Q: What does scalar-relativistic r2SCAN give for an isolated neutral Sn–Sb atom pair (spin treatment: unrestricted, state: lowest found)?
A: The N↑ − N↓ at 0.8 Å separation is 3, the N↑ − N↓ at 0.9 Å separation is 1, the N↑ − N↓ at 1 Å separation is 1, the N↑ − N↓ at 1.1 Å separation is 1, the N↑ − N↓ at 1.2 Å separation is 1 and the N↑ − N↓ at 1.3 Å separation is 1.

Q: What does HSE06 on r2SCAN geometries give for an O atom (bonded to 4 In; 3.83 Å from the defect) at interstitial H (charge -1; as a hydroxyl; nearest metals Zn at 2.3 Å, Zn at 2.6 Å, Zn at 2.6 Å, In at 2.7 Å and Ga at 3.0 Å) in amorphous In-Ga-Zn-O (In:Ga:Zn = 5:1:3) (remark: such values missed their lab check; a learned potential made the glass; it may ionize in a larger cell; metals trap two of the electrons, and in HSE06 such forms are almost never as stable as charge +1)?
A: The nuclear quadrupole coupling constant C_Q of ¹⁷O is 2.14 MHz.

Q: What does CCSD(T)//PBE0-D3(BJ) give for the gas-phase reaction SiH3(StBu) → SiH3(SH) + Me2C=CH2 (remark: not checked against measurements)?
A: The reaction enthalpy at 298 K is 73.6 kJ/mol.

Task: estimate the HSE06 hybrid DFT result for a vacant O site near the interface of SiO2 on 4H-SiC (0001) and (000-1) (4.0 Å into the amorphous SiO2 from interface 1, the Si face, (0001), of 4H-SiC against SiO2, at a site bonded to 2 Si, Fermi level at the VBM of 4H-SiC, against O2 molecules) (remark: one site in one model; not checked against measurements).
Answer: E_form(q = +1) 6.10 eV and E_form(q = 0) 5.86 eV

Task: estimate the r2SCAN meta-GGA result for an O atom (bonded to 2 In and 2 Zn at 1.98 to 2.43 Å) in amorphous In-Ga-Zn-O (In:Ga:Zn = 3:1:2) (quenched structure 6, no defects) (remark: such values missed their lab check; a learned potential made the glass).
Answer: nuclear quadrupole coupling constant C_Q of ¹⁷O 3.82 MHz and η_Q 0.48

Task: estimate the r2SCAN meta-GGA result for an In atom (bonded to 5 O; 2.83 Å from the defect) at interstitial H (charge +1; as a hydroxyl; nearest metals Zn at 2.2 Å, Ga at 2.4 Å, Zn at 2.4 Å, In at 2.6 Å and In at 2.8 Å) in amorphous In-Ga-Zn-O (In:Ga:Zn = 2:1:1) (remark: such values missed their lab check, which had only other elements; a learned potential made the glass).
Answer: ¹¹⁵In quadrupolar coupling constant C_Q -174 MHz and η_Q 0.30

Task: estimate the r2SCAN+rVV10 result for the reaction MoO2Cl2 → MoO2Cl* + Cl* at a full inhibitor layer of acetic acid (bound by AcOH → C2H3O2* + ½ H2; 6.7 per nm²) on clean Cu(111) (1.48 nm² surface unit cell) (remark: not checked against measurements; the inhibitors move aside, over an unknown barrier).
Answer: reaction energy before product desorption, relative to the separated reactants -1.02 eV

Task: estimate the scalar-relativistic LDA result for an isolated neutral Pd–Sb atom pair (zero of energy at infinitely separated atoms, lowest electronic state obtained) (remark: not checked against measurements).
Answer: energy relative to the separated atoms at R = 0.8 Å 644.5 eV, energy relative to the separated atoms at R = 0.9 Å 403.8 eV, energy relative to the separated atoms at R = 1 Å 259.4 eV, energy relative to the separated atoms at R = 1.1 Å 167.9 eV, energy relative to the separated atoms at R = 1.2 Å 107.4 eV and energy relative to the separated atoms at R = 1.3 Å 67.40 eV

Task: estimate the r2SCAN+rVV10 with spin–orbit coupling result for a single Ti atom adsorbed on a suspended 2H-MoTe2 monolayer (remark: the same atoms are lower as another defect; such values missed their lab check).
Answer: E(2+/+) - E_VBM -0.25 eV, E_CBM - E(2+/+) 1.28 eV, ε(+2/+1) vs. vacuum -5.19 eV, E(+/0) - E_VBM 0.58 eV, E_CBM - E(+/0) 0.46 eV and ε(+1/0) vs. vacuum -4.36 eV

Q: What does r2SCAN+rVV10 give for tricarbonyl(1,3-cyclohexadiene)ruthenium adsorbed on a full inhibitor layer of butylphosphonic acid (bound by BuPO3H2 → PC4H10O3* + ½ H2; 5.7 per nm²), less one molecule per cell, on clean Ru(0001) (1.57 nm² surface unit cell) (remark: not checked against measurements; the reference layer relaxed to a lower form)?
A: The energy change on adsorption of the intact molecule (negative if bound) is -0.57 eV.

Q: What does CCSD(T)//ωB97X-D3(BJ) give for gaseous NbO2F (name: fluorodioxoniobium) (remark: not checked against measurements)?
A: The first vertical ionization energy is 11.20 eV, the adiabatic ionization energy is 10.86 eV, the vertical electron affinity is 2.12 eV, the adiabatic electron affinity (AEA) is 2.31 eV and the first VDE of the corresponding monoanion is 2.36 eV.

Q: What does r2SCAN meta-GGA give for planar layered-hexagonal AlN, constrained flat (epitaxial constraint: wurtzite-phase (0001), biaxial strain +1%) (remark: the same calculation in HSE06 missed its lab check)?
A: The calculated VBM–CBM gap is 4.26 eV.

Task: estimate the optB88-vdW//rev-vdW-DF2 result for the CH3CH(CH2)OH adsorbate on Rh(111) (remark: the same calculation in rev-vdW-DF2 missed its lab check).
Answer: energy of formation from CH4(g), H2O(g) and H2(g) 1.77 eV

Task: estimate the ωB97M-V//ωB97X-D3(BJ) result for gaseous CaF (name: calcium monofluoride).
Answer: calcium 4s content of the orbital containing the added electron in the relaxed negative ion 85 %, share of the attached electron's orbital in the relaxed anion not accounted for by the isolated atoms' occupied shells 14 % and r.m.s. radius of the attached electron's orbital in the geometry-optimised anion 2.9 Å

Q: What does DD-RSH-CAM give for tungsten-site potassium in 2H-WSe2 (space group P63/mmc)?
A: The E(−/2−) - E_VBM is 0.87 eV and the E_CBM - E(−/2−) is 0.64 eV.

Q: What does r2SCAN+rVV10 on rescaled rev-vdW-DF2 geometries give for interstitial hydrogen just below the palladium (111) surface (H areal density 1.7 nm⁻², energetically preferred site in the top 2.15 Å of the solid) (remark: the same calculation in rev-vdW-DF2 missed its lab check on pure metals)?
A: The hydrogen absorption energy E_abs referenced to gas-phase 1/2 H2 (negative values are exothermic) is -0.27 eV and the energy relative to adsorbed H is 0.42 eV.

Task: estimate the B2GP-PLYP-D3(BJ)//ωB97X-D3(BJ) result for the gas-phase ion-pair formation e⁻ + HfCl3(NHtBu) → HfCl2(NHtBu)⁺ (rearranged) + Cl⁻ + e⁻ (remark: not checked against measurements).
Answer: E_th (thermochemical, 0 K) 8.21 eV

Task: estimate the B2GP-PLYP-D3(BJ)//ωB97X-D3(BJ) result for the gas-phase dissociative ionization e⁻ + CrOBr → CrO⁺ + Br + 2 e⁻ (remark: not checked against measurements; spin-contaminated).
Answer: E_th (thermochemical, 0 K) 12.04 eV

Q: What does r2SCAN+rVV10 give for the tetragonal P42/nmc phase of ZrO2 with La (6.25% of cation sites) and Ge (3.12% of cation sites), charge-balanced by vacancies on 1.56% of the O sublattice (stress-free, Zr29La2GeO63 SQS supercell, one configuration) (remark: this method missed its lab check)?
A: The orientationally averaged static dielectric constant, clamped cell is 36.7, the smallest principal value of ε_r^S (static) is 23.2, the intermediate principal static dielectric constant at constant strain is 40.4 and the maximum principal static dielectric constant, strain-clamped is 46.3.

Q: What does r2SCAN+rVV10 give for the etch step *WCl4 + *Cl → WCl5(g) (the W is an adatom, and takes Cl from the terrace) on W(110) with a terrace Cl coverage of 3.5 nm⁻² (surface unit cell of 1.13 nm²)?
A: The ZPE(TS) − ZPE(IS), with IS the start of the reaction path is -0.01 eV.

Q: What does scalar-relativistic CCSD(T) give for an isolated neutral Zn–Ag atom pair (zero of energy at infinitely separated atoms, lowest electronic state obtained) (remark: not checked against measurements)?
A: The energy relative to the separated atoms at R = 1.5 Å is 15.98 eV, the energy relative to the separated atoms at R = 1.6 Å is 9.941 eV, the energy relative to the separated atoms at R = 1.8 Å is 3.586 eV, the energy relative to the separated atoms at R = 2 Å is 0.997 eV, the energy relative to the separated atoms at R = 2.2 Å is 0.000 eV and the energy relative to the separated atoms at R = 2.4 Å is -0.320 eV.

Task: estimate the ωB97X-D3(BJ) result for gaseous Ta(vinyl)F4⁻ (doublet, anion of: tetrafluoro(vinyl)tantalum).
Answer: lowest spin population on an individual fluorine atom from Hirshfeld analysis 0.00 and most positive spin population of an individual fluorine atom from Hirshfeld analysis 0.05

Task: estimate the rev-vdW-DF2 result for the surface dissociation step SiH3I* + * → SiH2I* + H* on Co/Si-terminated CoSi(100) (remark: not checked against measurements).
Answer: energy of reaction with all species adsorbed separately -0.26 eV

Task: estimate the r2SCAN meta-GGA result for an O atom (neighbours In at 2.10 Å (which has 5 O), In at 2.12 Å (5 O), In at 2.15 Å (6 O); 2.96 Å from the defect) at an O vacancy (charge +1; the missing O was bonded to 3 In; nearest metals In at 1.9 Å, In at 2.0 Å, In at 2.1 Å, In at 3.5 Å and In at 3.8 Å) in amorphous In-Zn mixed oxide with a molar In-to-Zn ratio of 5:1 (remark: a learned potential made the glass; it may ionize in a larger cell; this form is never the stable one in HSE06).
Answer: s-projected atomic spin population (PAW sphere) 0.004 electrons and spin-up minus spin-down p occupancy of the atom's PAW sphere 0.042 electrons